the 180° domain wall on (100) in polar orthorhombic (Pca21) Zr0.75Hf0.25O2 (with the tetragonal pattern reversed and the polar layers in register, cations ordered with one Hf in each 12-atom cell) was studied in HSE06 on r2SCAN+rVV10 geometries (remark: not checked against measurements), where its domain wall energy density equals 292 mJ/m² and its coherent wall-motion barrier per step with O passing through the cation plane equals 47.8 mJ/m².